According to DFT (r2SCAN), a Ga atom (bonded to 4 O; 2.54 Å from the defect) at interstitial H (charge -1; as H on metal; nearest metals Zn at 1.7 Å, In at 1.8 Å, Ga at 2.5 Å, Zn at 3.3 Å and Zn at 3.3 Å) in amorphous InGaZnO4 (cooled at 270 K/ps) (remark: not checked against measurements; a learned potential made the glass; usually not the lowest form at this charge; without the cell's charged background, about 0.2 eV higher per unit of positive charge; with the core hole its sign may differ) has an initial-state ΔBE(Ga 1s) vs. the Ga mean in the defect-free film of -0.16 eV and an initial-state chemical shift of the Ga 1s XPS binding energy from the same atom's defect-free value of 0.04 eV.

At the DFT (r2SCAN) level, a Ga atom (with a share of the trapped electrons; neighbours O at 1.94, 1.96, 1.96 and 1.98 Å; nearest metal Ga at 2.58 Å; 1.76 Å from the defect) at an O vacancy (charge 0; the missing O was bonded to 2 Ga and 1 Zn; nearest metals Ga at 1.6 Å, Ga at 1.8 Å, Zn at 2.5 Å, Ga at 3.0 Å and Ga at 3.3 Å) in amorphous Ga-Zn oxide (Ga:Zn = 5:1) (remark: not checked against measurements; a learned potential made the glass; with the core hole its sign may differ) shows an initial-state ΔBE(Ga 1s) vs. the Ga mean in the defect-free film of 0.16 eV and an initial-state chemical shift of the Ga 1s XPS binding energy from the same atom's defect-free value of 0.15 eV.